Formula & Symmetry & Theory & Offset of the lowest direct bandgap above the fundamental bandgap in one-shot GW before excitonic corrections [eV] \\
\hline
K1 O1 Rb1 & Pnma, No. 62 & G0W0@r²SCAN & 0.00 \\
elpasolite Cs$_{2}$NaScBr$_{6}$ & - & G0W0@r²SCAN & 0.00 \\
Ba1 Na1 P1 & P$\bar{6}$2m, No. 189 & G0W0@r²SCAN & 0.00 \\
zinc-blende MgSe & F-43m & G0W0@r²SCAN & 0.00 \\
MgAl$_{2}$S$_{4}$ (magnesium thioaluminate) & Pc, No. 7 & G0W0@r²SCAN & 0.00 \\
monoclinic GaAlO3 & C2/m & G0W0@r²SCAN & 0.13 \\
LiPO$_{3}$ (lithium metaphosphate) & C2/c, No. 15 & G0W0@r²SCAN & 0.10 \\
KLi2P & Pmmn & G0W0@r²SCAN & 0.00 \\
Ba1 H3 N1 & P2$_{1}$/m, No. 11 & G0W0@r²SCAN & 0.00 \\
rock-salt SrO & Fm-3m & G0W0@r²SCAN & 0.13 \\
F6 Ir1 K2 Na1 & Fm$\bar{3}$m, No. 225 & G0W0@r²SCAN & 0.00 \\
Br3 K1 Mg1 & Pnma, No. 62 & G0W0@r²SCAN & 0.00 \\
Mg2TiO4 & P4122 & G0W0@r²SCAN & 0.00 \\
Ca2 N5 P1 W1 & Ima2, No. 46 & G0W0@r²SCAN & 0.04 \\
Ba1 Cl1 H3 Sr1 & P3m1, No. 156 & G0W0@r²SCAN & 0.18 \\
In1 Lu1 N2 & R$\bar{3}$m, No. 166 & G0W0@r²SCAN & 0.30 \\
Be1 Cl3 I1 K2 & P2$_{1}$, No. 4 & G0W0@r²SCAN & 0.02 \\
KAl(SO$_{4}$)$_{2}$ (anhydrous potassium alum) & P$\bar{3}$m1, No. 164 & G0W0@r²SCAN & 0.02 \\
B2 F2 O3 Sr1 & P2$_{1}$/c, No. 14 & G0W0@r²SCAN & 0.52 \\
K$_{2}$ZnI$_{4}$ (dipotassium tetraiodozincate) & P2$_{1}$, No. 4 & G0W0@r²SCAN & 0.00 \\
tetragonal Na3PS4 & P-421c & G0W0@r²SCAN & 0.00 \\
Cs3AlO3 & P21/c & G0W0@r²SCAN & 0.00 \\
Cs1 Ge1 H3 & P2$_{1}$/m, No. 11 & G0W0@r²SCAN & 0.25 \\
Ba1 H3 Na1 & I4/mcm, No. 140 & G0W0@r²SCAN & 0.00 \\